First-principles data

compound, theory, energy from the start [eV]
"Si: silicon with 2 Pt and 2 H added, in charge state −2, structure 2c0b57", r²SCAN, -0.39